According to r²SCAN+rVV10, the reaction Si-O + HBr → Si-Br + H-O of one molecule with one Si-O bond in a-SiOₓ (x = 1.75, Si40O70 model) (one bond picked for low TS energy, r = 1.63 Å, attacked Si coordination: 3 O + 1 Si, leaving O coordination: 2 Si, angle at leaving atom: 129°) (remark: this method missed its lab check on reaction energies; the glass is a bond-switching model) has a Gibbs energy of reaction Δ_rG (25 °C, all partial pressures 1 bar) of 0.68 eV, a Gibbs energy of reaction Δ_rG (400 °C, all partial pressures 1 bar) of 1.25 eV and a Gibbs energy of reaction Δ_rG (900 °C, all partial pressures 1 bar) of 1.99 eV.
According to r²SCAN+rVV10, the reaction Si-O + HCl → Si-Cl + H-O of one molecule with one Si-O bond in a-SiO2 after densification (site selected as typical, Si–O distance 1.62 Å, first shell of 4 O for the attacked Si and 2 Si for the leaving O, Si–O–Si = 139°) (remark: this method missed its lab check on reaction energies; the glass is a bond-switching model; the attacked bond doesn't fully break) has a Gibbs energy of reaction Δ_rG (25 °C, all partial pressures 1 bar) of 2.45 eV, a Gibbs energy of reaction Δ_rG (400 °C, all partial pressures 1 bar) of 3.06 eV and a Gibbs energy of reaction Δ_rG (900 °C, all partial pressures 1 bar) of 3.85 eV.
According to r²SCAN+rVV10, the reaction La-O + CH3OH → La-OCH3 + H-O of one molecule with one La-O bond in La2Si2O7 in the amorphous state (reaction at one typical 2.74 Å bond, where the attacked La has 7 O ligands and the departing O binds 4 La at 94°, 105° and 133° to that bond) (remark: this method missed its lab check on reaction energies; a learned potential made the glass; other bonds change too; the search is unsure in glasses with a metal) has a Gibbs energy of reaction Δ_rG (25 °C, all partial pressures 1 bar) of 1.25 eV, a Gibbs energy of reaction Δ_rG (400 °C, all partial pressures 1 bar) of 1.98 eV and a Gibbs energy of reaction Δ_rG (900 °C, all partial pressures 1 bar) of 2.90 eV.
At the r²SCAN+rVV10 level, the reaction Ge-Se + HCl → Ge-Cl + H-Se of one molecule with one Ge-Se bond in GeSe2 in the amorphous state (single 2.5 Å bond picked for low TS energy, attacked Ge 3-fold coordinated by Se, leaving Se 2-fold coordinated by Ge, bond angle at that Se 93°) (remark: this method missed its lab check on reaction energies; a learned potential made the glass) shows a Gibbs energy of reaction Δ_rG (25 °C, all partial pressures 1 bar) of 0.41 eV, a Gibbs energy of reaction Δ_rG (400 °C, all partial pressures 1 bar) of 0.94 eV and a Gibbs energy of reaction Δ_rG (900 °C, all partial pressures 1 bar) of 1.61 eV.